Simulation summary

Compound  Symmetry  Method  Sizes of spin moments (with spin-orbit coupling, Pu) [μB]
Cs3NaPu2Cl9  P-3m1  r2SCAN+U  4.91